Sn₂NbHfS₈ [#6], 2D sheet, 1-layer-thick film by MS-PBEl => WF 5.6 eV
CoTa [#63], (010) surface plane, film 4.1 angstroms in thickness by SOGGA => WF 3.8 eV
Ta5Rh4Pd [P4/mmm], (110) surface, 8.0 Å film by DFT (PBEsol) => WF 4.5 eV
CuCo₆ [#12], (001) surface plane, film 14.7 angstroms in thickness by DFT (PBEsol) => WF 4.6 eV
half-Heusler GaLiSi, (110) surface plane, film 4.1 angstroms in thickness by DFT (PBEsol) => WF 3.5 eV
ReB2-type RuB₂, (101̄0) surface plane, film 5.0 angstroms in thickness by DFT (PBEsol) => WF 5.1 eV
CoRh₅ [#164], (101̄0) surface plane, film 6.9 angstroms in thickness by DFT (PBEsol) => WF 4.9 eV
In₄ScY₃ [#123], (110) surface plane, film 5.1 angstroms in thickness by hybrid DFT (HSE06) => WF 3.6 eV